First-principles data

When ordered Sn0.5Si0.5O2 (No. 65) is calculated with GGA-PBE, the calculated widest DOS gap near the Fermi level E_F is 1.545 eV and the calculated E_LUMO − E_HOMO is 1.545 eV.

We ran AM05 on HgCd4MgSe3S3 (No. 8) and found that its hole effective mass (harmonic mean over directions) is 0.277 m0 and its formation energy referenced to the Cm phases of MgCd4HgSe6 and MgCd4HgS6 is 7.463 meV/atom.

When ScSbSTe2 (R3m) is calculated with PBE+D3(BJ), the cell length a is 3.998 angstrom, the length of lattice vector c is 28.71 angstrom, the density is 5.692 g/cm^3, the mean NN distance is 2.811 angstrom and the average layer spacing d_avg is 9.569 angstrom.

We ran revPBE+D3(BJ) on a substitutional B impurity at the C site (site 1 of 2) in 4H-silicon carbide (substitution level 1/16) and found that its calculated widest DOS gap near the Fermi level E_F is 1.558 eV and its calculated E_LUMO − E_HOMO is 0.000 eV. As measured, undoped SiC (4H, P63mc) has a band gap of 3.26 eV (below 5 K).

When ordered CdSe0.5S0.5 (No. 8) is calculated with GGA-PBEsol, the Debye temperature from elastic constants is 196.7 K.

When Ge2Hf3SiN8 (No. 6) is calculated with HSE06 hybrid DFT, the calculated band gap E_g is 3.23 eV.

When a substitutional I impurity at the Se site in MnSe (manganese(II) selenide) (No. 12) (+2% biaxial strain in the (11-20) plane, 1/18 doping) is calculated with AM05 (remark: doubtful: it includes the strain energy of another functional's geometry), the substitution energy is 0.99 eV.

When the (10-10) face of CrMo3N4 (No. 164) (t_film = 9.8 Å) is calculated with DFT-LDA (remark: doubtful), the calculated band gap E_g is 0.00 eV.

When a freestanding sheet of Hf3SSe5 (No. 8) (1 monolayer) is calculated with PBE+D3(BJ), the ΔH_f is -1.28 eV/atom.

When a neutral C-on-Si antisite (next to 4 C) in CSi2 (No. 156) (24-atom supercell, Si-rich conditions) is calculated with MACE-MPA-0 (machine-learned potential), the ΔE_f is 3.23 eV.

We ran DFT-LDA on a neutral B interstitial in Na3BN2 (P21/c) (24-atom cell) and found that its total magnetic moment per cell is 1 μ_B and its max. atomic spin moment m_s is 0.410 μ_B.

We ran LDA (VWN) on Ce2TeI2 (R-3m) and found that its near-Fermi-level density of states (DOS, window half-width ≈ 0.2 eV) is 3.385 states/eV per atom, its spin polarization near the Fermi level is 83.50 % and its max. atomic spin moment m_s is 1.006 μ_B.

We ran DFT-LDA on WTiZrHf2N5 (No. 44) (remark: doubtful: the cell and its end members may not have kept one structure) and found that its formation energy referenced to the Imm2 phases of Hf2ZrTi2N5 and Hf2ZrW2N5 is 7.702 meV/atom.

When SnInCuO4 (No. 74) is calculated with GGA-PBEsol, the near-Fermi-level density of states (DOS, window half-width ≈ 0.4 eV) is 0.221 states/eV per atom, the spin polarization near the Fermi level is -26.08 % and the max. atomic spin moment m_s is 0.180 μ_B.

We ran GGA-PBEsol on a freestanding sheet of BiSb3Te6 and found that its CBM depth below vacuum is 4.35 eV.

When a substitutional Al impurity at the Zn site in ZnTe (zinc telluride) (dopant: Al, 12.5%) is calculated with GGA-PBE, the cell length a is 6.236 angstrom, the average of the 4 shortest interatomic distances from the doping site is 2.729 angstrom and the relative change in volume per atom is 2.792 %.

When GeSSe (P3m1) is calculated with PBEsol+D3(BJ), the ΔH_f is -0.28 eV/atom.

We ran MACE-MPA-0 (machine-learned potential) on zinc blende boron phosphide (No. 216) and found that its ΔH_f is -0.41 eV/atom. In the lab, BP (F-43m) shows a formation enthalpy of -115.5 kJ/mol (cubic, 298 K).

We ran MACE-MPA-0 (machine-learned potential) on a neutral Ba vacancy in Ba2ScTaO6 (P4/mmm) (30-atom cell, from the pure elements) and found that its ΔE_f is 7.37 eV.

When a neutral interstitial H atom in ordered Hf0.25Zr0.75O2 (No. 25) (24-atom simulation cell) is calculated with r2SCAN meta-GGA, the calculated widest DOS gap near the Fermi level E_F is 4.287 eV and the calculated E_LUMO − E_HOMO is 0.000 eV.

When a neutral monovacancy in Pt (platinum) (relative to the pure elements, supercell of 27 atoms) is calculated with AM05 (remark: doubtful: it includes the strain energy of another functional's geometry), the ΔE_f is 1.25 eV. Measurements on Pt (fcc, Fm-3m) find a vacancy formation energy of 1.5 eV.

When the (11-20) surface of HgZnSSe (P3m1) (6.0 Å film) is calculated with PW91, the ionization energy is 5.80 eV.

When chalcopyrite copper gallium telluride is calculated with SevenNet-0+D3(BJ) (machine-learned potential), the ΔH_f is -0.21 eV/atom. Experimentally, CuGaTe2 (I-42d) has a formation enthalpy of -168.2 kJ/mol.

When a freestanding sheet of BiSbTe3 (No. 166) (1 monolayer) is calculated with DFT-LDA, the CBM depth below vacuum is 4.55 eV.

We ran BLYP on the (110) surface of HfPtS2Se2 (Imm2) (15.8 Å film) and found that its CBM depth below vacuum is 5.09 eV.

When a neutral Si vacancy defect (next to 2 Mo, 5 Si and 3 W) in Mo2WSi6 (No. 21) (relative to the pure elements, supercell of 36 atoms) is calculated with PET-MAD-S 1.6 (machine-learned potential), the ΔE_f is 0.55 eV.

We ran MACE-MPA-0 (machine-learned potential) on the (010) face of TaBiBa2O6 (No. 12) (t_film = 9.1 Å) and found that its surface energy per unit area is 0.81 J/m^2.

When a substitutional Al impurity at the Co site (next to 4 Co, 4 Ni and 4 Pt) in Ni3PtCo3Fe (No. 115) (substitution level 1/12) is calculated with DFT-LDA (remark: doubtful: it includes the strain energy of another functional's geometry), the substitution energy is -1.66 eV.

When the (100) face of RhIr3 (No. 139) (t_film = 5.7 Å) is calculated with GGA-PBEsol, the surface energy per unit area is 3.21 J/m^2.

When In3GaP4 (P-43m) is calculated with PET-OMat-S (machine-learned potential), the mean atomic volume is 25.0 Å³ per atom.

We ran r2SCAN meta-GGA on ScNbO4 (scandium niobate) (No. 36) (remark: doubtful) and found that its hole effective mass (harmonic mean over directions) is 2.439 m0.

We ran GGA-PBE on the (100) face of NiVHfSi2 (No. 119) (t_film = 3.7 Å) and found that its near-Fermi-level density of states (DOS, window half-width ≈ 0.2 eV) is 0.987 states/eV per atom.